Task: estimate the r2SCAN with spin-orbit coupling result for LiTaO$_{2}$ in P6$_{3}$/mmc.
Answer: share of Rashba's pattern in the conduction edge's spins in r2SCAN 0.00 % and valley splitting of the valence edge in r2SCAN 0.000 meV